Formula  Space group  Case  Theory  Remark  Electron work function [eV]
(11-20)-oriented La2Pd2SiAs surface  No. 187  8.6 Å thin film  r2SCAN  -  3.8
CsCO3  R-3c  (11-20) surface, 5.9 Å film  PBEsol  -  5.9
(100)-oriented YCoGe2 surface  No. 63  8.2 Å thin film  HSE06  -  3.8
(010)-oriented MgZr3Pt2PdAl2 surface  No. 38  12.4 Å thin film  HSE06  -  3.9
(100)-oriented ZrIn2Al surface  No. 139  10.3 Å thin film  WC  -  4.2
(001)-oriented MoCo8 surface  No. 139  3.5 Å thin film  HSE06  doubtful  4.0
(10-10)-oriented Fe3Al2Si surface  No. 194  12.4 Å thin film  r2SCAN+rVV10  -  4.6
(101)-oriented Ti2Ni2Al surface  No. 127  9.6 Å thin film  HSE06  -  3.7
(11-20)-oriented HfTaNb2C4 surface  No. 160  4.8 Å thin film  r2SCAN  -  3.8
(110)-oriented Ti2NiAu surface  No. 99  8.9 Å thin film  r2SCAN  -  4.4
(11-20)-oriented ordered Hf0.75Ti0.25P surface  No. 156  7.2 Å thin film  PBEsol  -  4.2
(10-10)-oriented Y3CuAl5 surface  No. 189  12.0 Å thin film  PBEsol  -  3.4
(100)-oriented RuPtNi2 surface  No. 119  7.3 Å thin film  r2SCAN  -  5.2
(11-20)-oriented Zr4ZnGaC2 surface  No. 187  8.2 Å thin film  PBEsol  -  3.0
MoVSe4  No. 6  nanosheet, 2L  rev-vdW-DF2  -  5.6
La6In2Al  P-62m  (10-10) surface, 7.3 Å film  HSE06  -  3.0
(101)-oriented YGa6 surface  No. 125  4.6 Å thin film  LDA  -  4.6
(110)-oriented V2MoSi surface  No. 40  7.7 Å thin film  r2SCAN+D3(BJ)  -  4.2
(10-10)-oriented SrPtIn surface  No. 189  19.7 Å thin film  PBEsol  -  2.6
(11-20)-oriented RuIr3 surface  No. 166  6.7 Å thin film  PBEsol  -  4.7
(001)-oriented MgZrRh surface  No. 62  16.3 Å thin film  HSE06  -  3.4
(100)-oriented SrMgAg5 surface  No. 119  10.8 Å thin film  HSE06  -  3.8
(110)-oriented ScV2 surface  No. 139  6.7 Å thin film  PBEsol  -  4.1
LaCoNiAs2  -  thin film exposing the (100) face, around 8 angstroms thick, outermost lanthanum swapped out for cerium  BLYP+U+SOC  doubtful  3.8